Computed values

DFT-r2SCAN run on WRhPdPt in P4mm, No. 99 finished: R at λ = 450 nm = 65 %, R at λ = 550 nm = 65 %, R at λ = 633 nm = 63 %, R at λ = 650 nm = 65 %
DFT-r2SCAN run on SrCuAs in P-6m2, No. 187 (remark: metallic, and in good metals electrons carry most of the heat) finished: B/G = 1.49, longitudinal speed of sound = 4.66 km/s, sound velocity v_T (shear mode) = 2.77 km/s, Debye-averaged speed of sound = 3.07 km/s, Θ_D = 324 K, amorphous limit of the lattice thermal conductivity = 0.71 W/m·K